Calculated properties

compound; system; method; shortest adsorbate–surface O–W distance [Å]
BuPO3H2 adsorbed on W(110), with half a layer of O in threefold hollows (2×1); coverage 0.59 per nm², intact; vdW-DF2; 2.27